DFT results

gas-phase dissociative ionization e⁻ + GaMe2Cl → GaMeCl + CH3⁺ + 2 e⁻ / PBE0-D3(BJ)//ωB97X-D3(BJ) (remark: not checked against measurements) / thermodynamic threshold energy at 0 K 13.09 eV
gas-phase reaction SiBr3 → SiBr2 + Br / ωB97M-V//PBE0-D3(BJ) / bond dissociation enthalpy, ΔH_298 193.1 kJ/mol / Gibbs free energy of reaction at 298 K and 1 bar 155 kJ/mol / Gibbs free energy of reaction at 500 K and 1 bar 129 kJ/mol / Gibbs free energy of reaction at 700 K and 1 bar 103 kJ/mol